First-principles data

compound & symmetry & theory & result \\
\hline
TaNb3As2P2 & Cm & r2SCAN & mean interatomic distance between niobium and its 6 nearest neighbouring atoms 2.584 Å; mean interatomic distance between tantalum and its 6 nearest neighbouring atoms 2.578 Å \\
Nb₂FeS₆ & Cm & HSE06+D3 & mean interatomic distance between niobium and its 6 nearest neighbouring atoms 2.419 Å \\
Nb₂ScLuO₈ & P2 & r2SCAN & mean interatomic distance between niobium and its 6 nearest neighbouring atoms 2.011 Å \\